ordered Ga0.5Al0.5Sb in No. 156
functional: PBE+D3(BJ)
atomic volume: 29 Å³/atom

MgSnO2 in No. 99
functional: PBE0@PBE
calculated energy band gap: 3.0 eV

TiTaVSi6 in No. 3, +1% uniaxial strain along [010]
functional: PBEsol
density of states within about 0.2 eV of the Fermi energy: 0.302 states/eV per atom
strain energy: 1.742 meV per atom
uniaxial stress (tension positive): 4.293 GPa

ordered Mg0.5Zn0.5Se0.25Te0.75 in No. 25
functional: PET-MAD-S 1.6 (machine-learned potential)
lowest Γ-point phonon frequency excluding acoustic modes (imaginary reported as negative): 49.81 1/cm

LaIn2Bi2As in No. 187, at 1 GPa
functional: LDA
atomic volume: 36 Å³/atom

ordered Sn0.25Si0.75C in No. 38, -0.8% uniaxial strain along [100]
functional: LDA
conduction-band effective mass: 0.29 m_e

Zn4S3Se in P3m1, +2% uniaxial strain along [0001]
functional: Stillinger-Weber (force field)
atomic volume: 21 Å³/atom

CrCl2 in No. 34, -2.4% biaxial strain in the (001) plane
functional: PBEsol
total magnetic moment per atom: 0.0 μB per atom

Sb2Te3, 2D slab
functional: PBE
conduction band minimum below the vacuum level: 4.4 eV

ordered Mg0.5Zn0.5O in No. 156, P3m1 order with 12% unlike pairs
functional: PBE
E_form: -2.0 eV atom⁻¹

Ge9Si in R3m
functional: PET-OMat-S (machine-learned potential)
θD from the mean sound velocity: 347.5 K

MnS in I-4m2
functional: PBEsol
maximum local spin moment: 3.754 Bohr magnetons
experimental value: MnS (α, Fm-3m): ordered moment 5 μB (for Mn, low temperature, neutron diffraction)

Mg4Zn3O7 in No. 160, at 2 GPa
functional: rigid-ion Morse (force field)
atomic volume: 9 Å³/atom

PbWS3Se in No. 156
functional: r²SCAN+rVV10
density of states within about 0.2 eV of the Fermi energy: 0.635 states/eV per atom

Sr2F3Cl in No. 160
functional: SevenNet-0 (machine-learned potential)
compression modulus: 42 GPa

Zr2CS2 in No. 139
functional: r²SCAN+rVV10
calculated energy band gap: 0.0 eV